Simulation summary

A neutral Cd vacancy (site 1 of 3) in Cd3ZnS4 [R3m] (32-atom cell) was studied in TASK (remark: doubtful: the moment doesn't fit the electron count, so bands are partly filled on this k-mesh), where its net spin moment of the cell equals 1.568 μB and its largest spin moment on one atom equals 0.268 μB.